First-principles data

Compound & Method & Result \\
\hline
P31c Si3N4(10-10) on I-42m Zr3GeO8(101) & r²SCAN+rVV10 with HSE06 band edges & valence band offset (Si$_{3}$N$_{4}$ relative to Zr$_{3}$GeO$_{8}$) 1.29 eV; conduction band offset (Si$_{3}$N$_{4}$ relative to Zr$_{3}$GeO$_{8}$) 1.72 eV \\
hexagonal Sr$_{3}$GaN$_{3}$(0001)/cubic CeO$_{2}$(111) stack & r²SCAN+rVV10 with HSE06 band edges & valence band offset (Sr$_{3}$GaN$_{3}$ relative to CeO$_{2}$) 2.01 eV; conduction band offset (Sr$_{3}$GaN$_{3}$ relative to CeO$_{2}$) -0.0485 eV \\
tetragonal WO$_{3}$(001)/β-In$_{2}$S$_{3}$(001) stack & r²SCAN+rVV10 with HSE06 band edges & valence band offset (WO$_{3}$ relative to In$_{2}$S$_{3}$) -1.50 eV; conduction band offset (WO$_{3}$ relative to In$_{2}$S$_{3}$) -1.77 eV \\
monoclinic Al$_{2}$O$_{3}$(100)/tetragonal MgSiAs$_{2}$(100) stack & r²SCAN+rVV10 with HSE06 band edges & valence band offset (Al$_{2}$O$_{3}$ relative to MgSiAs$_{2}$) -4.21 eV; conduction band offset (Al$_{2}$O$_{3}$ relative to MgSiAs$_{2}$) 0.671 eV \\